DFT results

Formula, Space group, System, Functional, Mean nearest-neighbor separation [Å], Average nearest-neighbor distance at the 18-coordinate Ba site [Å]
Al2BaC2, P-3m1, at the lattice parameters of SrAl2C2, r²SCAN, 2.221, 3.203